First-principles data

r2SCAN meta-GGA gives Cu4HfS4 (space group I-42m) (remark: signs depend on the cell's orientation) a linear electrooptic coefficient r41 (ionic term) of -0.79 pm/V and a linear electrooptic coefficient r63 (ionic term) of -0.89 pm/V.